Compound	System	Method	Remark	Angle between the chain axis and the surface normal [°]
clean Cu(100)	ordered monolayer of the thiol C6H5F9S (R-SH → RS* + ½ H2, R = 1H,1H,2H,2H-perfluorohexyl), coverage 2.63 molecules nm⁻², 1 per surface cell	rev-vdW-DF2	this kind of calculation missed its lab check; without the metal adatoms that real thiolates bind; such tilts were far too large	59
bare Ru(0001)	ordered monolayer of the alcohol C10H5F17O (R-OH → RO* + ½ H2, R = 1H,1H,2H,2H-perfluorodecyl), 2.27 molecules per nm², 1 per cell	rev-vdW-DF2	this kind of calculation missed its lab check; such tilts were far too large	54
clean Ni(111)	ordered monolayer of the phosphonic acid C12H27O3P (R-PO(OH)2 → RPO3* + H2, R = dodecyl), coverage 4.81 molecules nm⁻², 1 per surface cell	rev-vdW-DF2	this kind of calculation missed its lab check; such tilts were far too large	36
clean Ag(111)	ordered monolayer of the phosphonic acid C4H11O3P (R-PO(OH)2 → RPO3* + H2, R = butyl), coverage 3.47 molecules nm⁻², 1 per surface cell	rev-vdW-DF2	this kind of calculation missed its lab check; such tilts were far too large	44